First-principles data

(221)-oriented Ni1 Si2 surface, fluorite structure, unreconstructed, terrace ending in a whole Si-Ni-Si layer, vicinal to (111), third lowest-energy edge termination in PBEsol at midway chemical potentials, whose least coordinated atom is Si with 4 neighbours, with 1 more Si atom per period than the crystal and its terraces would have; RPBE on rescaled PBEsol geometries (remark: not checked against measurements); surface energy per unit area (chemical potentials midway between the pure elements' limits) 1.2 J m⁻²
amorphous In-Zn oxide (In:Zn = 1:5), O atom (bonded to 2 In and 2 Zn; 3.29 Å from the defect) at interstitial H (charge -1; as H on metal; nearest metals Zn at 1.7 Å, Zn at 1.7 Å, In at 2.7 Å, In at 3.0 Å and Zn at 3.0 Å); r2SCAN (remark: not checked against measurements; a learned potential made the glass; usually not the lowest form at this charge; without the cell's charged background, about 0.2 eV higher per unit of positive charge; with the core hole its sign may differ); initial-state O 1s core-level binding energy shift relative to the O average in the defect-free film -0.01 eV; initial-state contribution to the O 1s binding energy shift, referenced to the same atom with no defect present 0.22 eV
fcc Co, point defect Au_Co; RPBE (remark: this method missed its lab check); change in defect formation energy at -1.5% volumetric strain under hydrostatic deformation 138 meV; change in defect formation energy at +1.5% volumetric strain under hydrostatic deformation -131 meV; formation energy shift under -2% in-plane biaxial strain on (111) 283 meV; formation energy shift under +2% in-plane biaxial strain on (111) -242 meV; strain-induced shift in formation energy, uniaxial stress along [100], ε = -1% 24 meV; strain-induced shift in formation energy, uniaxial stress along [100], ε = +1% -24 meV
gas-phase dissociative electron attachment e⁻ + GaMeCl2 → GaCl2⁻ + CH3; PBE0-D3(BJ)//ωB97X-D3(BJ) (remark: not checked against measurements); 0 K thermochemical limit for the reaction 0.14 eV
the reaction cyclo[CCCHCHCCHCHCH]* → CCHCHCHCCHCHC* on Rh(111); optB88-vdW//rev-vdW-DF2 (remark: not checked against measurements); surface reaction energy ΔE, each adsorbate in its own cell -0.52 eV
the gas-phase reaction BiH2(SH) → BiH + H2S; ωB97M-V//PBE0-D3(BJ) (remark: not checked against measurements; spin-orbit coupling is treated only roughly); ΔrH(298 K) 47.3 kJ mol⁻¹; reaction Gibbs energy, ΔrG, at T = 298 K and p = 1 bar 13 kJ mol⁻¹; reaction Gibbs energy, ΔrG, at T = 500 K and p = 1 bar -11 kJ mol⁻¹; reaction Gibbs energy, ΔrG, at T = 700 K and p = 1 bar -34 kJ mol⁻¹
boundary between matrix and twin for (312) twinning in C11b-phase WSi2; RPBE (remark: not checked against measurements); excess energy of the grain boundary per unit area 1.877 J m⁻²
a-TiO2 (4.1 OH/nm²), reaction Hf(OiPr)4 → Hf(OiPr)3* + OiPr* (Hf(OiPr)4 = tetraisopropoxohafnium), 1.46 nm² cell; ωB97M-V//r2SCAN+rVV10 (remark: r2SCAN+rVV10 missed its lab check on barriers; a lower path may exist; one patch of a glass that a learned potential made); surface reaction barrier starting from the adsorbed state 0.87 eV; ETS − E(separated reactants) -2.23 eV
wurtzite AlN doped with 8.33% Y on the cation sites, (0001) film at +2% biaxial strain, one quasi-random Al44Y4N48 cell; LDA (remark: not checked against measurements); static dielectric constant perpendicular to c at fixed strain 9.12; static dielectric tensor component ε33 at fixed strain 11.32
c-[CCCH(O)CHCH]* → CCHCHCH(C)O* on Ir(211); rev-vdW-DF2; TS bond distance of the cleaving C–C bond 1.87 Å; magnitude of the imaginary vibrational wavenumber at the saddle point, slab kept rigid 532 1/cm; Q_ads^TS (Bader, net) -1.00 e; zero-point energy correction to the forward activation energy -0.08 eV
a-InGaZnO4 obtained at a quenching rate of 270 K ps⁻¹, O atom (bonded to 2 In and 1 Ga; 3.74 Å from the defect) at an O vacancy holding two H (charge +2; as one H on metal and a hydroxyl; the missing O was bonded to 1 In, 1 Ga and 2 Zn; nearest metals Ga at 1.8 Å, Zn at 2.1 Å, In at 2.3 Å, Zn at 2.5 Å and Zn at 3.3 Å); LAK on r2SCAN geometries (remark: such values missed their lab check; a learned potential made the glass); ¹⁷O quadrupolar coupling constant C_Q 4.48 MHz
Ni3 Si1 (space group Pm-3m, #221), 0.2 at.% excess Ni; r2SCAN + dilute-defect thermodynamics (remark: this method missed its lab check on diffusion in compounds; uses lower magnetic states in which it wasn't relaxed); apparent activation energy for diffusion by the Ni vacancy mechanism at 300 °C, including vacancy formation and migration 2.83 eV; apparent activation energy for diffusion by the Si vacancy mechanism at 300 °C, including vacancy formation and migration 3.58 eV; total effective activation energy Q for diffusion by the Ni antisite/vacancy defect pair at 300 °C, sum of formation and migration terms 3.26 eV; total effective activation energy Q for diffusion by the Si antisite/vacancy defect pair at 300 °C, sum of formation and migration terms 4.70 eV; Q_eff for diffusion via divacancies at 300 °C, E_f + Em 3.84 eV; effective activation energy for diffusion via the Ni interstitial at 300 °C (formation + migration) 3.57 eV
a-Ga-Zn-O (cation ratio Ga:Zn = 1:1), Ga atom (with a share of the trapped electrons; neighbours O at 1.88, 1.90 and 1.98 Å; nearest metal Zn at 2.33 Å; 4.4 Å from the defect) at interstitial H (charge -1; as a hydroxyl; nearest metals Zn at 2.3 Å, Ga at 2.3 Å, Ga at 2.5 Å, Ga at 3.2 Å and Zn at 3.3 Å); HSE06 ΔSCF on r2SCAN geometries (remark: not checked against measurements; a learned potential made the glass; it may ionize in a larger cell; metals trap two of the electrons, and in HSE06 such forms are almost never as stable as charge +1; includes a lasting rearrangement of the glass; without the cell's charged background, about 0.2 eV higher per unit of positive charge); Ga 2p core-level shift (CLS) from the mean Ga binding energy in the pristine film -1.00 eV
gas-phase dissociation MoO2Et → Mo(O)Et + O; PBE0-D3(BJ)//ωB97X-D3(BJ) (remark: not checked against measurements); D_0 6.59 eV
freestanding HfO2 membrane with (101) faces and 5 cation layers, derived from the polar oIII polymorph (Pca2_1), polar axis c, bare; r2SCAN+rVV10 (remark: not checked against measurements; it may have no barrier to the lower form; only metastable; the k-mesh can miss a band edge); ionisation energy of the positively polarised face 5.39 eV; ionisation potential at the negatively polarised face 6.59 eV; electron affinity E_vac − EC on the side with positive bound polarization charge 1.83 eV; electron affinity of the negative polar surface 3.03 eV; theoretical energy gap (counting any surface states) 3.6 eV
a single Al adatom at an A step (with a square microfacet) of Ru(0001); RPBE (remark: the same calculation in r2SCAN+rVV10 missed its lab check on barriers); activation energy for adatom hopping on the upper terrace 0.182 eV; activation energy for adatom hopping along the foot of the step 0.628 eV; downhill hopping barrier across the step, from the upper edge 0.293 eV; additional step-edge barrier for hopping down, taken as descent saddle energy minus terrace saddle energy 0.328 eV; step-descent barrier by exchange, from the upper step edge 0.457 eV; Ehrlich–Schwoebel barrier for exchange (step-descent saddle energy minus terrace saddle energy) 0.492 eV